With HSE06 on r2SCAN geometries, we obtain for a Zn atom (bonded to 4 O; 3.50 Å from the defect) at an O vacancy (charge +2; the missing O was bonded to 3 Ga and 1 Zn; nearest metals Ga at 2.1 Å, Zn at 2.3 Å, Ga at 2.4 Å, Ga at 2.4 Å and Ga at 3.1 Å) in a-InGaZnO4 (low density, 5.53 g/cc) (remark: such values missed their lab check; a learned potential made the glass) a quadrupole coupling C_Q of ⁶⁷Zn of 20.6 MHz.

With HSE06 on r2SCAN geometries, we obtain for a Zn atom (bonded to 4 O; 3.34 Å from the defect) at an O vacancy (charge +2; the missing O was bonded to 1 In and 3 Zn; nearest metals Zn at 2.0 Å, Zn at 2.0 Å, Zn at 2.3 Å, In at 2.4 Å and In at 3.3 Å) in amorphous In-Ga-Zn oxide (In:Ga:Zn = 1:1:2) (remark: such values missed their lab check; a learned potential made the glass; includes a lasting rearrangement of the glass) a quadrupole coupling C_Q of ⁶⁷Zn of 21.6 MHz.

Calculations on a Zn atom (neighbours O at 1.94, 1.96 and 2.03 Å; H at 1.72 Å; nearest metal Zn at 2.67 Å; 1.72 Å from the defect) at an O vacancy holding one H (charge -1; as H on metal; the missing O was bonded to 4 Zn; nearest metals Zn at 1.4 Å, Zn at 1.6 Å, Zn at 1.8 Å, Zn at 2.2 Å and Zn at 3.6 Å) in amorphous Ga-Zn oxide (Ga:Zn = 1:5) with LAK on r2SCAN geometries (remark: such values missed their lab check; a learned potential made the glass; metals trap two of the electrons, and in HSE06 such forms are almost never as stable as charge +1; the sign means little, as η is near 1) yield a quadrupole coupling C_Q of ⁶⁷Zn of -23.0 MHz and a field-gradient asymmetry η of 0.95.

Calculations on a Zn atom (bonded to 5 O at 1.98 to 2.26 Å) in amorphous indium gallium zinc oxide with an atomic ratio of In:Ga:Zn = 2:1:1 (defect-free, quenched sample 4) with r2SCAN with semicore states (remark: such values missed their lab check; a learned potential made the glass) yield a quadrupole coupling C_Q of ⁶⁷Zn of -14.1 MHz.

With r2SCAN with semicore states, we obtain for a Zn atom (bonded to 4 O at 1.95 to 2.04 Å) (the lower in coupling of 2 such) in amorphous indium-zinc oxide (1:3 In:Zn) (defect-free, quenched sample 1) (remark: such values missed their lab check; a learned potential made the glass) a quadrupole coupling C_Q of ⁶⁷Zn of -17.7 MHz.

Calculations on a Zn atom (bonded to 5 O; to 6 O without the defect; 2.04 Å from the defect) at an O vacancy (charge 0; the missing O was bonded to 1 Ga and 3 Zn; nearest metals Zn at 1.4 Å, Ga at 1.6 Å, Zn at 2.0 Å, Zn at 2.0 Å and Ga at 3.1 Å) in amorphous In-Ga-Zn oxide (In:Ga:Zn = 1:3:2) with r2SCAN (remark: such values missed their lab check; a learned potential made the glass; the sign means little, as η is near 1) yield a quadrupole coupling C_Q of ⁶⁷Zn of 13.0 MHz and a field-gradient asymmetry η of 0.95.

Calculations on a Zn atom (bonded to 5 O at 1.90 to 2.36 Å) in amorphous indium gallium zinc oxide with an atomic ratio of In:Ga:Zn = 1:1:4 (defect-free, quenched sample 2) with r2SCAN (remark: such values missed their lab check; a learned potential made the glass) yield a quadrupole coupling C_Q of ⁶⁷Zn of -27.2 MHz and a field-gradient asymmetry η of 0.85.

Calculations on a Zn atom (bonded to 4 O; 3.13 Å from the defect) at an O vacancy (charge +2; the missing O was bonded to 2 In, 1 Ga and 1 Zn; nearest metals Zn at 2.0 Å, In at 2.2 Å, Ga at 2.3 Å, In at 2.6 Å and Zn at 3.1 Å) in amorphous indium gallium zinc oxide with an atomic ratio of In:Ga:Zn = 4:2:3 with LAK on r2SCAN geometries (remark: such values missed their lab check; a learned potential made the glass) yield a quadrupole coupling C_Q of ⁶⁷Zn of -15.8 MHz.

With r2SCAN, we obtain for a Zn atom (bonded to 4 O; 3.32 Å from the defect) at interstitial H (charge -1; as a hydroxyl; nearest metals Zn at 2.4 Å, Zn at 2.4 Å, In at 2.6 Å, Zn at 2.7 Å and Zn at 2.7 Å) in amorphous indium gallium zinc oxide with an atomic ratio of In:Ga:Zn = 1:3:6 (remark: such values missed their lab check; a learned potential made the glass; metals trap two of the electrons, and in HSE06 such forms are almost never as stable as charge +1) a quadrupole coupling C_Q of ⁶⁷Zn of -17.1 MHz and a field-gradient asymmetry η of 0.67.

With r2SCAN, we obtain for a Zn atom (bonded to 3 O; to 4 O without the defect; 1.50 Å from the defect) at an O vacancy (charge 0; the missing O was bonded to 1 Ga and 3 Zn; nearest metals Zn at 1.5 Å, Ga at 1.7 Å, Zn at 1.8 Å, Zn at 2.5 Å and Ga at 3.3 Å) in amorphous Ga-Zn oxide (Ga:Zn = 1:1) (remark: such values missed their lab check; a learned potential made the glass) a quadrupole coupling C_Q of ⁶⁷Zn of 16.5 MHz and a field-gradient asymmetry η of 0.59.

Calculations on a Zn atom (bonded to 4 O and 1 H; to 4 O without the defect; 2.02 Å from the defect) at an O vacancy holding two H (charge 0; as two H on metals; the missing O was bonded to 1 In, 2 Ga and 1 Zn; nearest metals Zn at 1.9 Å, Ga at 2.0 Å, In at 2.2 Å, Ga at 3.0 Å and Ga at 3.2 Å) in amorphous indium gallium zinc oxide with an atomic ratio of In:Ga:Zn = 1:2:1 with LAK on r2SCAN geometries (remark: such values missed their lab check; a learned potential made the glass; includes a lasting rearrangement of the glass; the sign means little, as η is near 1) yield a quadrupole coupling C_Q of ⁶⁷Zn of 23.7 MHz.

With r2SCAN, we obtain for a Zn atom (bonded to 4 O; 2.61 Å from the defect) at an O vacancy holding one H (charge +1; as H on metal; the missing O was bonded to 2 In and 2 Zn; nearest metals Zn at 2.2 Å, In at 2.2 Å, Zn at 2.6 Å, Zn at 2.6 Å and In at 2.7 Å) in amorphous indium gallium zinc oxide with an atomic ratio of In:Ga:Zn = 5:1:6 (remark: such values missed their lab check; a learned potential made the glass) a quadrupole coupling C_Q of ⁶⁷Zn of 16.6 MHz and a field-gradient asymmetry η of 0.23.

Calculations on a Zn atom (bonded to 4 O; 3.37 Å from the defect) at an O vacancy holding one H (charge +1; as H on metal; the missing O was bonded to 3 In and 1 Zn; nearest metals Zn at 1.9 Å, In at 2.2 Å, In at 2.6 Å, In at 2.7 Å and Zn at 2.7 Å) in amorphous indium-zinc oxide (1:1 In:Zn) with LAK on r2SCAN geometries (remark: such values missed their lab check; a learned potential made the glass) yield a quadrupole coupling C_Q of ⁶⁷Zn of -28.5 MHz.